Within r²SCAN, an O atom (bonded to 3 In and 1 Ga; 3.03 Å from the defect) at an O vacancy holding two H (charge 0; as two H on metals; the missing O was bonded to 4 In; nearest metals In at 2.2 Å, In at 2.2 Å, In at 2.2 Å, In at 2.4 Å and In at 3.7 Å) in amorphous In-Ga oxide (In:Ga = 3:1) (remark: not checked against measurements; a learned potential made the glass; with the core hole its sign may differ) is found to have an initial-state ΔBE(O 1s) vs. the O mean in the defect-free film of 0.40 eV and an initial-state ΔBE(O 1s) vs. the same atom without the defect of -0.04 eV.

An O atom (bonded to 4 In; 3.80 Å from the defect) at an O vacancy holding one H (charge -1; as H on metal; the missing O was bonded to 4 In; nearest metals In at 1.9 Å, In at 1.9 Å, In at 2.2 Å, In at 2.7 Å and In at 3.9 Å) in amorphous phase of In-Ga-Zn-O with 4:1:1 cation stoichiometry was studied in r²SCAN (remark: not checked against measurements; a learned potential made the glass; it may ionize in a larger cell; metals trap two of the electrons, and in HSE06 such forms are almost never as stable as charge +1; without the cell's charged background, about 0.2 eV higher per unit of positive charge; with the core hole its sign may differ), where its initial-state ΔBE(O 1s) vs. the O mean in the defect-free film equals -0.03 eV and its initial-state ΔBE(O 1s) vs. the same atom without the defect equals 0.03 eV.

An O atom (bonded to 1 In and 3 Zn; 2.85 Å from the defect) at an O vacancy holding two H (charge 0; as two H on metals; the missing O was bonded to 4 Zn; nearest metals Zn at 1.7 Å, Zn at 2.0 Å, Zn at 2.1 Å, Zn at 2.6 Å and In at 3.1 Å) in amorphous In-Zn mixed oxide with a molar In-to-Zn ratio of 1:5 was studied in r²SCAN (remark: not checked against measurements; a learned potential made the glass; with the core hole its sign may differ), where its initial-state ΔBE(O 1s) vs. the O mean in the defect-free film equals 0.13 eV and its initial-state ΔBE(O 1s) vs. the same atom without the defect equals -0.11 eV.

Within r²SCAN, an O atom (bonded to 4 In; 3.00 Å from the defect) at an O vacancy (charge +2; the missing O was bonded to 3 In and 1 Ga; nearest metals In at 2.3 Å, In at 2.4 Å, Ga at 2.4 Å, In at 2.5 Å and Ga at 3.7 Å) in amorphous In-Ga-Zn oxide (In:Ga:Zn = 3:2:1) (remark: not checked against measurements; a learned potential made the glass; without the cell's charged background, about 0.2 eV higher per unit of positive charge; with the core hole its sign may differ) is found to have an initial-state ΔBE(O 1s) vs. the O mean in the defect-free film of 0.31 eV and an initial-state ΔBE(O 1s) vs. the same atom without the defect of 0.37 eV.

An O atom (bonded to 3 In; 3.88 Å from the defect) at an O vacancy (charge 0; the missing O was bonded to 2 In and 2 Zn; nearest metals Zn at 1.5 Å, In at 1.9 Å, In at 2.3 Å, Zn at 2.3 Å and Zn at 3.5 Å) in amorphous phase of In-Ga-Zn-O with 3:1:1 cation stoichiometry was studied in r²SCAN (remark: not checked against measurements; a learned potential made the glass; it may ionize in a larger cell; with the core hole its sign may differ), where its initial-state ΔBE(O 1s) vs. the O mean in the defect-free film equals -0.10 eV and its initial-state ΔBE(O 1s) vs. the same atom without the defect equals -0.08 eV.

An O atom (bonded to 1 Ga and 3 Zn; 3.34 Å from the defect) at an O vacancy with one H 3.2 Å away (charge -1; as H on metal; the missing O was bonded to 3 In and 1 Ga; the metals nearest to the vacant site are Zn at 1.4 Å, In at 1.8 Å, In at 2.3 Å, Ga at 3.0 Å and Ga at 3.5 Å) in low-density amorphous InGaZnO$_{4}$ (5.53 g/cm³) was studied in r²SCAN (remark: not checked against measurements; a learned potential made the glass; metals trap two of the electrons, and in HSE06 such forms are almost never as stable as charge +1; includes a lasting rearrangement of the glass; without the cell's charged background, about 0.2 eV higher per unit of positive charge; with the core hole its sign may differ), where its initial-state ΔBE(O 1s) vs. the O mean in the defect-free film equals 0.43 eV and its initial-state ΔBE(O 1s) vs. the same atom without the defect equals -0.18 eV.

An O atom (bonded to 1 In and 2 Ga; 3.96 Å from the defect) at an O vacancy holding two H (charge +2; as one H on metal and a hydroxyl; the missing O was bonded to 1 In and 2 Ga; nearest metals Ga at 1.8 Å, Ga at 1.9 Å, In at 2.3 Å, Ga at 3.1 Å and Ga at 3.3 Å) in amorphous In-Ga oxide (In:Ga = 1:5) was studied in r²SCAN (remark: not checked against measurements; a learned potential made the glass; without the cell's charged background, about 0.2 eV higher per unit of positive charge; with the core hole its sign may differ), where its initial-state ΔBE(O 1s) vs. the O mean in the defect-free film equals -0.21 eV and its initial-state ΔBE(O 1s) vs. the same atom without the defect equals 0.15 eV.

Within r²SCAN, an O atom (neighbours Ga at 1.82 Å (which has 4 O), Ga at 1.89 Å (4 O), Ga at 2.23 Å (5 O); 3.09 Å from the defect) at an O vacancy holding one H (charge -1; as H on metal; the missing O was bonded to 1 In and 2 Zn; nearest metals Zn at 1.7 Å, Zn at 1.9 Å, In at 2.3 Å, Ga at 3.3 Å and Ga at 3.7 Å) in amorphous phase of In-Ga-Zn-O with 1:2:1 cation stoichiometry (remark: not checked against measurements; a learned potential made the glass; metals trap two of the electrons, and in HSE06 such forms are almost never as stable as charge +1; without the cell's charged background, about 0.2 eV higher per unit of positive charge; with the core hole its sign may differ) is found to have an initial-state ΔBE(O 1s) vs. the O mean in the defect-free film of 0.51 eV and an initial-state ΔBE(O 1s) vs. the same atom without the defect of 0.29 eV.

Within r²SCAN, an O atom (bonded to 1 Ga and 3 Zn; to 1 Ga and 2 Zn without the defect; 3.08 Å from the defect) at interstitial H (charge -1; as H on metal; nearest metals Zn at 1.5 Å, Zn at 2.0 Å, Zn at 2.7 Å, Zn at 2.8 Å and Zn at 3.0 Å) in amorphous Ga-Zn mixed oxide with a molar Ga-to-Zn ratio of 1:5 (remark: not checked against measurements; a learned potential made the glass; usually not the lowest form at this charge; without the cell's charged background, about 0.2 eV higher per unit of positive charge; with the core hole its sign may differ) is found to have an initial-state ΔBE(O 1s) vs. the O mean in the defect-free film of -0.15 eV and an initial-state ΔBE(O 1s) vs. the same atom without the defect of 0.07 eV.

An O atom (bonded to 1 In and 2 Ga; 3.15 Å from the defect) at interstitial H (charge +1; as a hydroxyl; nearest metals Ga at 2.4 Å, Ga at 2.5 Å, In at 2.5 Å, Ga at 2.6 Å and In at 2.8 Å) in amorphous In-Ga mixed oxide with a molar In-to-Ga ratio of 1:2 was studied in r²SCAN (remark: not checked against measurements; a learned potential made the glass; without the cell's charged background, about 0.2 eV higher per unit of positive charge; with the core hole its sign may differ), where its initial-state ΔBE(O 1s) vs. the O mean in the defect-free film equals 0.65 eV and its initial-state ΔBE(O 1s) vs. the same atom without the defect equals 0.43 eV.

Within r²SCAN, an O atom (bonded to 3 Ga; 3.91 Å from the defect) at interstitial H (charge -1; as H on metal; nearest metals Ga at 1.7 Å, Zn at 1.7 Å, Ga at 3.0 Å, Ga at 3.1 Å and Ga at 3.2 Å) in amorphous Ga-Zn oxide (Ga:Zn = 5:1) (remark: not checked against measurements; a learned potential made the glass; usually not the lowest form at this charge; includes a lasting rearrangement of the glass; without the cell's charged background, about 0.2 eV higher per unit of positive charge; with the core hole its sign may differ) is found to have an initial-state ΔBE(O 1s) vs. the O mean in the defect-free film of 0.17 eV and an initial-state ΔBE(O 1s) vs. the same atom without the defect of -0.10 eV.

Within r²SCAN, an O atom (bonded to 3 Ga; 2.75 Å from the defect) at an O vacancy (charge +2; the missing O was bonded to 2 Ga and 1 Zn; nearest metals Ga at 2.2 Å, Zn at 2.5 Å, Ga at 2.9 Å, Ga at 3.0 Å and Ga at 3.2 Å) in amorphous phase of In-Ga-Zn-O with 1:4:1 cation stoichiometry (remark: not checked against measurements; a learned potential made the glass; includes a lasting rearrangement of the glass; without the cell's charged background, about 0.2 eV higher per unit of positive charge; with the core hole its sign may differ) is found to have an initial-state ΔBE(O 1s) vs. the O mean in the defect-free film of 0.43 eV and an initial-state ΔBE(O 1s) vs. the same atom without the defect of 0.31 eV.

An O atom (bonded to 4 In; 3.27 Å from the defect) at interstitial H (charge -1; as a hydroxyl; nearest metals In at 2.6 Å, In at 2.7 Å, In at 2.7 Å, In at 2.8 Å and In at 2.9 Å) in amorphous In2O3 was studied in r²SCAN (remark: not checked against measurements; a learned potential made the glass; it may ionize in a larger cell; metals trap two of the electrons, and in HSE06 such forms are almost never as stable as charge +1; includes a lasting rearrangement of the glass; without the cell's charged background, about 0.2 eV higher per unit of positive charge; with the core hole its sign may differ), where its initial-state ΔBE(O 1s) vs. the O mean in the defect-free film equals 0.24 eV and its initial-state ΔBE(O 1s) vs. the same atom without the defect equals -0.26 eV.

An O atom (bonded to 2 In and 2 Zn; 3.63 Å from the defect) at an O vacancy holding one H (charge -1; as H on metal; the missing O was bonded to 2 In and 1 Ga; nearest metals Ga at 1.6 Å, In at 1.7 Å, In at 2.4 Å, Zn at 3.3 Å and Zn at 3.7 Å) in amorphous phase of In-Ga-Zn-O with 5:1:6 cation stoichiometry was studied in r²SCAN (remark: not checked against measurements; a learned potential made the glass; it may ionize in a larger cell; metals trap two of the electrons, and in HSE06 such forms are almost never as stable as charge +1; without the cell's charged background, about 0.2 eV higher per unit of positive charge; with the core hole its sign may differ), where its initial-state ΔBE(O 1s) vs. the O mean in the defect-free film equals 0.31 eV and its initial-state ΔBE(O 1s) vs. the same atom without the defect equals -0.04 eV.

Within r²SCAN, an O atom (of a hydroxyl; neighbours Zn at 2.05 Å (which has 4 O), In at 2.23 Å (6 O), In at 2.27 Å (4 O); H at 0.974 Å; 0.97 Å from the defect) at interstitial H (charge -1; as a hydroxyl; nearest metals In at 2.6 Å, Zn at 2.7 Å, In at 2.7 Å, Zn at 2.9 Å and Zn at 2.9 Å) in amorphous In-Zn mixed oxide with a molar In-to-Zn ratio of 1:3 (remark: not checked against measurements; a learned potential made the glass; it may ionize in a larger cell; metals trap two of the electrons, and in HSE06 such forms are almost never as stable as charge +1; includes a lasting rearrangement of the glass; without the cell's charged background, about 0.2 eV higher per unit of positive charge; with the core hole its sign may differ) is found to have an initial-state ΔBE(O 1s) vs. the O mean in the defect-free film of 0.73 eV and an initial-state ΔBE(O 1s) vs. the same atom without the defect of 1.05 eV.

Within r²SCAN, an O atom (bonded to 1 In, 1 Ga and 1 Zn; 3.09 Å from the defect) at interstitial H (charge -1; as a hydroxyl; nearest metals Ga at 2.5 Å, Zn at 2.7 Å, Ga at 2.8 Å, Zn at 2.9 Å and In at 2.9 Å) in amorphous phase of In-Ga-Zn-O with 1:3:6 cation stoichiometry (remark: not checked against measurements; a learned potential made the glass; metals trap two of the electrons, and in HSE06 such forms are almost never as stable as charge +1; includes a lasting rearrangement of the glass; without the cell's charged background, about 0.2 eV higher per unit of positive charge; with the core hole its sign may differ) is found to have an initial-state ΔBE(O 1s) vs. the O mean in the defect-free film of -0.55 eV and an initial-state ΔBE(O 1s) vs. the same atom without the defect of -0.19 eV.

An O atom (bonded to 3 In and 1 Ga; 2.90 Å from the defect) at interstitial H (charge +1; as a hydroxyl; nearest metals Ga at 2.3 Å, Ga at 2.4 Å, Ga at 2.7 Å, Ga at 2.8 Å and In at 2.9 Å) in amorphous In-Ga oxide (In:Ga = 1:1) was studied in r²SCAN (remark: not checked against measurements; a learned potential made the glass; without the cell's charged background, about 0.2 eV higher per unit of positive charge; with the core hole its sign may differ), where its initial-state ΔBE(O 1s) vs. the O mean in the defect-free film equals 0.37 eV and its initial-state ΔBE(O 1s) vs. the same atom without the defect equals 0.01 eV.

Within r²SCAN, an O atom (bonded to 1 Ga and 2 Zn; 3.11 Å from the defect) at an O vacancy holding one H (charge -1; as H on metal; the missing O was bonded to 1 In, 1 Ga and 1 Zn; nearest metals Ga at 1.5 Å, In at 1.9 Å, Zn at 2.4 Å, Ga at 3.4 Å and Ga at 3.6 Å) in amorphous In-Ga-Zn oxide (In:Ga:Zn = 2:1:1) (remark: not checked against measurements; a learned potential made the glass; it may ionize in a larger cell; metals trap two of the electrons, and in HSE06 such forms are almost never as stable as charge +1; without the cell's charged background, about 0.2 eV higher per unit of positive charge; with the core hole its sign may differ) is found to have an initial-state ΔBE(O 1s) vs. the O mean in the defect-free film of -0.22 eV and an initial-state ΔBE(O 1s) vs. the same atom without the defect of 0.11 eV.

An O atom (of a hydroxyl; neighbours Ga at 1.96 Å (which has 5 O), Ga at 2.28 Å (5 O), In at 2.28 Å (6 O); H at 0.990 Å; 0.99 Å from the defect) at interstitial H (charge +1; as a hydroxyl; nearest metals Ga at 2.4 Å, In at 2.6 Å, Ga at 2.7 Å, In at 2.7 Å and Ga at 2.8 Å) in amorphous In-Ga oxide (In:Ga = 2:1) was studied in r²SCAN (remark: not checked against measurements; a learned potential made the glass; without the cell's charged background, about 0.2 eV higher per unit of positive charge; with the core hole its sign may differ), where its initial-state ΔBE(O 1s) vs. the O mean in the defect-free film equals 1.25 eV and its initial-state ΔBE(O 1s) vs. the same atom without the defect equals 1.41 eV.

An O atom (bonded to 3 Zn; 3.80 Å from the defect) at interstitial H (charge -1; as a hydroxyl; nearest metals Zn at 2.2 Å, Zn at 2.5 Å, Zn at 2.6 Å, In at 2.8 Å and In at 2.9 Å) in amorphous In-Zn mixed oxide with a molar In-to-Zn ratio of 1:2 was studied in r²SCAN (remark: not checked against measurements; a learned potential made the glass; it may ionize in a larger cell; metals trap two of the electrons, and in HSE06 such forms are almost never as stable as charge +1; without the cell's charged background, about 0.2 eV higher per unit of positive charge; with the core hole its sign may differ), where its initial-state ΔBE(O 1s) vs. the O mean in the defect-free film equals -0.51 eV and its initial-state ΔBE(O 1s) vs. the same atom without the defect equals -0.11 eV.

Within r²SCAN, an O atom (bonded to 2 Ga and 2 Zn; to 1 Ga and 2 Zn without the defect; 3.14 Å from the defect) at interstitial H (charge -1; as a hydroxyl; nearest metals Ga at 2.4 Å, Zn at 2.7 Å, Ga at 2.7 Å, Ga at 3.0 Å and Zn at 3.1 Å) in amorphous Ga-Zn mixed oxide with a molar Ga-to-Zn ratio of 2:1 (remark: not checked against measurements; a learned potential made the glass; metals trap two of the electrons; without the cell's charged background, about 0.2 eV higher per unit of positive charge; with the core hole its sign may differ) is found to have an initial-state ΔBE(O 1s) vs. the O mean in the defect-free film of -0.71 eV and an initial-state ΔBE(O 1s) vs. the same atom without the defect of -0.17 eV.

An O atom (bonded to 3 In and 1 Zn; 3.78 Å from the defect) at an O vacancy (charge 0; the missing O was bonded to 2 In and 1 Zn; nearest metals In at 1.2 Å, In at 2.1 Å, Zn at 2.2 Å, Zn at 3.1 Å and In at 3.4 Å) in amorphous In-Zn mixed oxide with a molar In-to-Zn ratio of 5:1 was studied in r²SCAN (remark: not checked against measurements; a learned potential made the glass; with the core hole its sign may differ), where its initial-state ΔBE(O 1s) vs. the O mean in the defect-free film equals -0.10 eV and its initial-state ΔBE(O 1s) vs. the same atom without the defect equals 0.06 eV.

Within r²SCAN, an O atom (bonded to 2 Ga and 1 Zn; 3.12 Å from the defect) at an O vacancy holding one H (charge -1; as H on metal; the missing O was bonded to 1 Ga and 3 Zn; nearest metals Zn at 1.3 Å, Ga at 1.7 Å, Zn at 2.0 Å, Zn at 2.1 Å and Zn at 3.2 Å) in amorphous Ga-Zn oxide (Ga:Zn = 1:2) (remark: not checked against measurements; a learned potential made the glass; it may ionize in a larger cell; metals trap two of the electrons, and in HSE06 such forms are almost never as stable as charge +1; without the cell's charged background, about 0.2 eV higher per unit of positive charge; with the core hole its sign may differ) is found to have an initial-state ΔBE(O 1s) vs. the O mean in the defect-free film of -0.04 eV and an initial-state ΔBE(O 1s) vs. the same atom without the defect of -0.13 eV.

Within r²SCAN, an O atom (bonded to 1 Ga and 3 Zn; 2.49 Å from the defect) at interstitial H (charge -1; as H on metal; nearest metals In at 1.8 Å, In at 2.2 Å, Ga at 2.7 Å, Zn at 2.8 Å and Ga at 2.9 Å) in amorphous phase of In-Ga-Zn-O with 2:1:2 cation stoichiometry (remark: not checked against measurements; a learned potential made the glass; usually not the lowest form at this charge; without the cell's charged background, about 0.2 eV higher per unit of positive charge; with the core hole its sign may differ) is found to have an initial-state ΔBE(O 1s) vs. the O mean in the defect-free film of 0.45 eV and an initial-state ΔBE(O 1s) vs. the same atom without the defect of -0.06 eV.